compound & space group & system & functional & result & experimental value \\
\hline
Mg2SeTe & R3m & (11-20)-oriented surface, 19.7 Å film & HSE12 & calculated direct gap Eg,dir 3.184 eV & - \\
BeHgS3Zn & Imm2 & (100)-oriented surface, 5.6 Å film & HSE06 & calculated direct gap Eg,dir 2.394 eV & - \\
Hf5S8Se2 & C2/m & - & HISS & calculated direct gap Eg,dir 2.178 eV; hole effective mass (harmonic mean over directions) 0.761 m₀ & - \\
CsBi2F7 & Cmmm & (100) surface, 3.6 Å film & r²SCAN+SOC & calculated direct gap Eg,dir 3.375 eV & - \\
CsNbTe4Tl2 & I-42m & (100)-oriented surface, 8.2 Å film & r2SCAN & calculated direct gap Eg,dir 1.709 eV & - \\
Cs2MoO2S2 & C2/c & - & HSE06 & calculated direct gap Eg,dir 3.467 eV & - \\
Ag2Se3Sn & Cmc21 & - & HSE06 & calculated direct gap Eg,dir 0.772 eV & - \\
Ga2S3 (gallium(III) sulfide) & Cm & - & HSE06 & calculated direct gap Eg,dir 2.599 eV & Ga2S3 (Cc): band gap 3.2 eV \\